Computed values

Crystal & Space group & Case & Method & Remark & Result & lab value \\
\hline
Mn8Ge & I4/mmm & - & PET-OMat-S (machine-learned potential) & - & softest optical mode frequency at q = 0 (negative if unstable) -65.67 1/cm & - \\
Hf$_{6}$SnSi & Pm-3 & - & GGA-PBEsol & - & softest optical mode frequency at q = 0 (negative if unstable) 64.49 1/cm & - \\
Ta4TiCrFe2 & P4/mmm & - & MACE-MPA-0 (machine-learned potential) & - & softest optical mode frequency at q = 0 (negative if unstable) 61.12 1/cm & - \\
PdPt$_{2}$Ni$_{4}$ & C2/m & - & PET-OMat-S (machine-learned potential) & - & softest optical mode frequency at q = 0 (negative if unstable) 82.82 1/cm & - \\
Ni2GeSe4 & Fd-3m & - & HSE & doubtful: the run may have ended in a false, metastable or unconverged electronic or spin state & softest optical mode frequency at q = 0 (negative if unstable) -97.48 1/cm & - \\
V$_{2}$Ni$_{7}$ & C2/m & - & SevenNet-l3i5 (machine-learned potential) & - & softest optical mode frequency at q = 0 (negative if unstable) -71.95 1/cm & - \\
Rh$_{5}$GaP & P4/mmm & - & GGA-PBEsol & - & softest optical mode frequency at q = 0 (negative if unstable) 97.86 1/cm & - \\
VCo$_{7}$ & P-6m2 & - & SevenNet-l3i5 (machine-learned potential) & - & softest optical mode frequency at q = 0 (negative if unstable) 83.00 1/cm & - \\
Ru$_{3}$Rh$_{2}$Co$_{7}$ & P3m1 & - & PET-OMat-S (machine-learned potential) & - & softest optical mode frequency at q = 0 (negative if unstable) 38.00 1/cm & - \\
Cs$_{2}$HfCl$_{4}$Br$_{2}$ & C2/m & - & PET-OMat-S (machine-learned potential) & - & softest optical mode frequency at q = 0 (negative if unstable) 27.81 1/cm & - \\
Pd$_{2}$PtAuZn & Cmcm & - & PET-OMat-S (machine-learned potential) & - & softest optical mode frequency at q = 0 (negative if unstable) 70.54 1/cm & - \\
valentinite (antimony sesquioxide) & - & ε_[001] = -0.75%, uniaxial & GGA-PBEsol & - & softest optical mode frequency at q = 0 (negative if unstable) 28.88 1/cm; average high-frequency dielectric constant 5.743; n$_{∞}$ (orientational average) 2.397 & unstrained Sb2O3 (orthorhombic, Pccn): refractive index 2.35 (at 589 nm) \\
Zn8S6TeSe & Pm & - & PET-OMAD-S (machine-learned potential) & - & softest optical mode frequency at q = 0 (negative if unstable) 41.04 1/cm & - \\
RbNa$_{2}$AgO$_{2}$ & I4/mmm & - & GGA-PBEsol & - & softest optical mode frequency at q = 0 (negative if unstable) 65.95 1/cm & - \\
Nb$_{2}$Ni & P4/nmm & - & GGA-PBEsol & - & softest optical mode frequency at q = 0 (negative if unstable) 86.24 1/cm & - \\
ZnGeN2 & R3m & - & GGA-PBEsol & - & softest optical mode frequency at q = 0 (negative if unstable) 119.2 1/cm & - \\
Hf2RuPdAs2 & I-42d & - & PET-MAD-S 1.6 (machine-learned potential) & - & softest optical mode frequency at q = 0 (negative if unstable) 89.73 1/cm & - \\
PbBi$_{2}$S$_{4}$ & Cmcm & - & PET-MAD-S 1.6 (machine-learned potential) & - & softest optical mode frequency at q = 0 (negative if unstable) -57.20 1/cm & - \\
RbLiSe & P4/nmm & ε_[100] = -1.2%, uniaxial & PET-OMat-S+D3(BJ) (machine-learned potential) & - & softest optical mode frequency at q = 0 (negative if unstable) 71.35 1/cm & - \\
MoAl$_{8}$ & I4/mmm & - & GGA-PBEsol & - & softest optical mode frequency at q = 0 (negative if unstable) 106.4 1/cm & - \\
V$_{6}$PdPt & Pm-3 & - & SevenNet-l3i5 (machine-learned potential) & - & softest optical mode frequency at q = 0 (negative if unstable) 96.01 1/cm & - \\
YSc$_{2}$AlN$_{4}$ & Cm & - & PET-OMat-S (machine-learned potential) & - & softest optical mode frequency at q = 0 (negative if unstable) 166.6 1/cm & - \\
LuHfIn & P4/nmm & - & MACE-MPA-0 (machine-learned potential) & - & softest optical mode frequency at q = 0 (negative if unstable) 61.37 1/cm & - \\
Zn$_{2}$InPN$_{4}$ & I-4 & - & GGA-PBEsol & - & softest optical mode frequency at q = 0 (negative if unstable) 148.8 1/cm; average high-frequency dielectric constant 5.983; n$_{∞}$ (orientational average) 2.446 & - \\